First-principles data

| Formula | Symmetry | Case | Functional | Remark | Result |
|---|---|---|---|---|---|
| NaCl-type lutetium bismuthide | - | (001) surface plane, d_slab = 15.3 Å | optB86b-vdW | - | electronic density of states near the Fermi level (within about 0.2 eV) 0.151 states/eV per atom |
| white tin (tin) | - | (001) surface plane, d_slab = 11.1 Å | r2SCAN+rVV10 | doubtful | electronic density of states near the Fermi level (within about 0.2 eV) 0.423 states/eV per atom |
| MoNbSe₄ | Cm | isolated sheet, 1-layer | r2SCAN+rVV10 | - | electronic density of states near the Fermi level (within about 0.2 eV) 0.545 states/eV per atom |
| InGaTe2 | R-3m | (11-20) surface, 8.5 Å film | DFT (PBEsol) | - | electronic density of states near the Fermi level (within about 0.2 eV) 0.368 states/eV per atom |
| B2 MnV | - | (110) surface plane, d_slab = 4.0 Å | DFT (PBE) | doubtful | electronic density of states near the Fermi level (within about 0.2 eV) 1.212 states/eV per atom |
| NbSe₂ (niobium diselenide) | P6₃/mmc | isolated sheet, thickness of 3 layers | PBE+D3(BJ) | - | electronic density of states near the Fermi level (within about 0.2 eV) 0.628 states/eV per atom |
| CdSnAs2 | R-3m | - | DFT (r2SCAN) | - | electronic density of states near the Fermi level (within about 0.2 eV) 0.545 states/eV per atom; average v_F 7.221 10⁵ m/s |
| AgAuPdSn | Pmn21 | (100) surface, 7.0 Å film | AM05 | - | electronic density of states near the Fermi level (within about 0.2 eV) 0.490 states/eV per atom |